When Si4Ge3Sn [Amm2, #38] is calculated with PBEsol, the calculated band gap is 0.00 eV.